compound & symmetry & system & method & result \\
\hline
LaZr$_2$Al & Cmcm & - & GGA-PBEsol & mean density of states in a window of roughly ±0.2 eV centred on E$_F$ 1.231 states/eV per atom \\
ordered Pb$_2$SnS$_{1.5}$Se$_{1.5}$ & Cm & biaxial ε$_∥$ = -0.5%, (100) plane & optB88-vdW & mean atomic volume 29 A^3/atom \\